Task: estimate the LDA result for W3RuC2N2 (space group P3m1, No. 156).
Answer: density of states N(E) averaged over approximately E_F ± 0.2 eV 0.497 states/eV per atom

Task: estimate the r2SCAN result for intermetallic AgCo4 (space group I4/m, No. 87).
Answer: density of states N(E) averaged over approximately E_F ± 0.2 eV 0.784 states/eV per atom, spin polarization P close to the Fermi level -68.71 % and highest spin magnetic moment among all atomic sites 1.887 Bohr magnetons

Q: What does optB88-vdW give for intermetallic RuZn (space group Pm-3m, No. 221)?
A: The density of states N(E) averaged over approximately E_F ± 0.2 eV is 1.602 states/eV per atom, the ⟨v_F⟩ is 3.610 10⁵ m/s and the highest spin magnetic moment among all atomic sites is 0.015 Bohr magnetons.

Task: estimate the r2SCAN result for intermetallic TiNb2 (space group Cmcm, No. 63).
Answer: density of states N(E) averaged over approximately E_F ± 0.2 eV 1.398 states/eV per atom